Simulation summary

When the reaction O-H* + RuO4 → O-RuO3(OH)* on amorphous Si2N2O (1.7 NH2/nm², 3.4 OH/nm², 3.4 NH/nm²) (supercell area of 1.18 nm²) is calculated with r2SCAN+rVV10 (remark: not checked against measurements; its edge-sharing tetrahedra may be unusually reactive; one patch of a glass that a learned potential made; the slab has a lower form), the reaction energy (from the separated reactants to the adsorbed products) is 0.10 eV.

When CH3O* → CH3* + O* on Ir(211) is calculated with r2SCAN+rVV10//rev-vdW-DF2 (remark: not checked against measurements), the reaction energy (each species adsorbed separately) is -0.82 eV.

We ran RPBE//rev-vdW-DF2 on the elementary step CH2NH2* → CH2* + NH2* on the Mo/N termination of β-Mo2N(001) (remark: not checked against measurements; the program warned about an electronic state) and found that its reaction energy (each species adsorbed separately) is -0.36 eV.

When the reaction Hf(OiPr)4 → C12H27HfO4* + H* (by C-H scission; Hf(OiPr)4 = tetraisopropoxohafnium) at a full inhibitor layer of butanethiol (bound by BuSH → C4H9* + S* + ½ H2; 2.7 per nm²) on W (110), bare (supercell area of 1.48 nm²) is calculated with r2SCAN+rVV10 (remark: not checked against measurements), the reaction energy (from the separated reactants to the adsorbed products) is -0.87 eV.

When the reaction [C3H7O]* + HfCl4 → Cl* + [C3H7O]HfCl3* at a full inhibitor layer of isopropanol (bound by iPrOH → C3H7O* + ½ H2; 3.8 per nm²), less one molecule per cell, on Ru (0001), bare (supercell area of 1.57 nm²) is calculated with r2SCAN+rVV10 (remark: not checked against measurements; the separated products may be too high), the reaction energy (from the separated reactants to the separated products) is -0.40 eV.

When the reaction Si-H* + B2H6 → Si-B2H5* + H2 on H/Si(110) (1 H on each first-layer Si) (supercell area of 1.25 nm²) is calculated with ωB97M-V//r2SCAN+rVV10 (remark: not checked against measurements), the reaction energy (from the separated reactants to the separated products) is 0.15 eV.

When the reaction SiCl4 → SiCl3* + Cl* on bare Ge(100) in the p(2×2) buckled-dimer reconstruction (supercell area of 1.28 nm²) is calculated with r2SCAN+rVV10 (remark: not checked against measurements), the reaction energy (from the separated reactants to the adsorbed products) is -1.68 eV.

We ran rev-vdW-DF2 on the reaction CH2CHCH2* → CH2CHCH* + H* on Rh(211) (remark: not checked against measurements) and found that its reaction energy (each species adsorbed separately) is 0.26 eV.

When the reaction cyclo[CCHCHCHCH]* → cyclo[CCCHCHCH]* + H* on Al/Sc-terminated Al3Sc(111) precovered with 13.8 Al per nm² (A = 1.16 nm²) is calculated with rev-vdW-DF2 (remark: not checked against measurements; the surface itself rearranges; an adsorbed state may be short-lived), the reaction energy (each species adsorbed separately) is 0.25 eV.

When the reaction NH2* + H* → NH3(g) (recombinative desorption) at two neighbouring top atoms (Al-NH2 and Al-H) on otherwise H-covered AlN(0001) (H on three top atoms in four, 1.00 nm² cell) is calculated with RPBE//r2SCAN+rVV10 (remark: not checked against measurements; the path was followed in a higher electronic state; the surface rearranged as it relaxed), the reaction energy (to the adsorbed products, before desorption) is 1.71 eV and the desorption energy of the gaseous product is 1.60 eV.

We ran rev-vdW-DF2 on Ti(C2H4)Br3* → TiBr3* + C2H4* on Al-terminated γ-TiAl(110) (remark: this method puts whole depositions too far uphill) and found that its reaction energy (each species adsorbed separately) is 0.45 eV.

When the reaction WF6 → WF5* + F* at a full inhibitor layer of bis(dimethylamino)dimethylsilane (bound by SiMe2(NMe2)2 + H* → SiC4H12N* + C2H7N; 1.8 per nm²) on OH-terminated amorphous Al2O3 (7.2 OH nm⁻²) (supercell area of 1.11 nm²) is calculated with optB88-vdW//r2SCAN+rVV10 (remark: not checked against measurements; a product has no bond to the surface, and might desorb; a surface atom is drawn up, over an unknown barrier; one patch of a glass that a learned potential made; other bonds change too; the slab has a lower form), the reaction energy (from the separated reactants to the adsorbed products) is -2.27 eV.